{"compound": "Mn₃AlB₄", "space_group": "Pmmm", "system": "neutral missing aluminum atom, vs. pure elements, 32 atoms/cell", "method": "PET-OMat-S (machine-learned potential)", "formation energy [eV]": 2.19}
{"compound": "Zr2TiAl3", "space_group": "P63/mmc", "system": "neutral Al-on-Ti antisite, 36-atom cell, from the pure elements", "method": "DFT (r2SCAN)", "formation energy [eV]": -1.05}
{"compound": "RuNiCu", "space_group": "P3m1", "system": "neutral missing nickel atom, vs. pure elements, 27 atoms/cell", "method": "r²SCAN+rVV10", "formation energy [eV]": 1.83}
{"compound": "MgZnS₂", "space_group": "P4̄m2", "system": "neutral helium in an interstitial position, (001) biaxial strain ε = +1.5%, 32-atom cell, relative to the pure elements", "method": "optB86b-vdW", "remark": "doubtful: it includes the strain energy of another functional's geometry", "formation energy [eV]": 0.69}
{"compound": "PtPdTe₂Se₂", "space_group": "Pc", "system": "neutral missing platinum atom, vs. pure elements, 24 atoms/cell", "method": "optPBE-vdW", "remark": "doubtful: it includes the strain energy of another functional's geometry", "formation energy [eV]": 0.59}
{"compound": "TiMo₂SiC₄", "space_group": "P3m1", "system": "neutral oxygen in an interstitial position, vs. pure elements, 32 atoms/cell", "method": "hybrid DFT (HSE06)", "remark": "doubtful: it includes the strain energy of another functional's geometry", "formation energy [eV]": -1.47}
{"compound": "Ca₃Mg₄La", "space_group": "P4/mmm", "system": "neutral lanthanum-on-calcium antisite (site 1 of 2), vs. pure elements, 32 atoms/cell", "method": "hybrid DFT (HSE06)", "remark": "doubtful: it includes the strain energy of another functional's geometry", "formation energy [eV]": -0.23}
{"compound": "Sr₂CdTeO₆", "space_group": "C2/m", "system": "neutral lithium in an interstitial position, vs. pure elements, 30 atoms/cell", "method": "r²SCAN+rVV10", "formation energy [eV]": 0.86}